Computed values

compound	space group	system	theory	remark	result
Sc₂Cr₂CSi₂	C2/m	pressure: 4 GPa	SCAN+rVV10	-	D(E) averaged from about 0.2 eV below to about 0.2 eV above EF 0.328 states/eV per atom
Ti6Y2N	P-3m1	at 1.5 GPa	mTASK	-	D(E) averaged from about 0.2 eV below to about 0.2 eV above EF 0.814 states/eV per atom
FePtB₂	Amm2	-	AM05	-	D(E) averaged from about 0.2 eV below to about 0.2 eV above EF 0.476 states/eV per atom; Fermi velocity averaged over the Fermi surface 3.072 10⁵ m/s; spin polarisation of the electronic states near the Fermi level -21.79 %; maximum spin magnetic moment on a single atom 1.133 μ_B
Ga₃Se₂S	P3m1	pressure: 2 GPa	PET-MAD-S 1.6+D3(BJ) (machine-learned potential)	-	mean atomic volume 22 A^3/atom
Ta₅VSi₄	P4/m	-	DFT (PBEsol)	-	ΔEf -0.6 eV/atom
Li5BiO5	C2/m	-	AM05	doubtful: it includes the strain energy of another functional's geometry	ΔEf -1.6 eV/atom
Ir₃P₂	P4̄m2	-	DFT (PBEsol)	-	mean atomic volume 14 A^3/atom
Sn₂Zn₃Te₂O₃	P1	-	DFT (PBEsol)	-	reciprocal of the direction-averaged inverse hole effective mass 0.267 mₑ; polycrystalline shear modulus in the Voigt-Reuss-Hill approximation 18.22 GPa; VRH Young's modulus 48.53 GPa; isotropic Poisson ratio (VRH) 0.332; polycrystalline longitudinal elastic wave velocity vl 3.443 km/s
B5P3As2	C2	-	DFT (PBEsol)	-	reciprocal of the direction-averaged inverse hole effective mass 0.266 mₑ
Nb₄W₂CoAg	R3̄m	constrained to the Nb₄W₂CoCu lattice	DFT (PBEsol)	-	D(E) averaged from about 0.2 eV below to about 0.2 eV above EF 0.720 states/eV per atom; spin polarisation of the electronic states near the Fermi level 16.29 %; maximum spin magnetic moment on a single atom 0.963 μ_B
MnNbS₄	P2/m	-	r2SCAN+D3(BJ)	-	ΔEf -1.0 eV/atom
Ba₂Li₆In	P3̄m1	uniaxially strained by +3% along [0001], zero transverse strain	r2SCAN meta-GGA	-	theoretical electronic band gap 0.0 eV